Crystal & Case & Theory & Remark & Result \\
\hline
gallium nitride & Fe incorporated on the Ga sublattice paired with a N vacancy, overall spin moment 5 μB when the defect charge is +1, 4 μB when it is 0 & r²SCAN + one-dimensional multiphonon theory with HSE06 coupling & the carrier changes its orbital on the way; other routes probably dominate; such values missed their lab check badly, and real capture can be far faster & direct MPE hole capture cross section at room temperature (initial charge 0) 4e-19 cm² \\
amorphous In-Zn oxide (In:Zn = 2:1) & O atom (bonded to 4 In; 2.99 Å from the defect) at interstitial H (charge -1; as a hydroxyl; nearest metals In at 2.4 Å, In at 2.7 Å, In at 2.7 Å, In at 2.8 Å and Zn at 2.8 Å) & HSE06 on r²SCAN geometries & such values missed their lab check; a learned potential made the glass; the structure isn't a minimum in HSE06; it may ionize in a larger cell; metals trap two of the electrons, and in HSE06 such forms are almost never as stable as charge +1 & nuclear quadrupole coupling constant C_Q of ¹⁷O -1.01 MHz \\